Calculated properties

bare Ru(0001) versus hydroxylated wurtzite ZnO(0001), with 5.6 bridging OH per nm², initial uptake of RuO4 with no inhibitor, precursor at 10 Pa; transition-state theory on r²SCAN+rVV10 (no better than guessing on published processes) (remark: this method missed its lab check on sticking probabilities; first steps on ideal surfaces, not a film's selectivity; the limits are for a further step that takes 1 s or no time; this approach missed its lab check on selectivity; uptake on Ru(0001) may be too high; uptake on ZnO is rough); lower bound on the base-10 logarithm of the uptake rate on Ru(0001) relative to ZnO at 150 °C 0.0; lower bound on the base-10 logarithm of the uptake rate on Ru(0001) relative to ZnO at 250 °C 0.0; lower bound on the base-10 logarithm of the uptake rate on Ru(0001) relative to ZnO at 350 °C 0.0; upper bound of log_10(r_Ru(0001)/r_ZnO), r = uptake rate, at 150 °C 4.1; upper bound of log_10(r_Ru(0001)/r_ZnO), r = uptake rate, at 250 °C 6.5; upper bound of log_10(r_Ru(0001)/r_ZnO), r = uptake rate, at 350 °C 8.1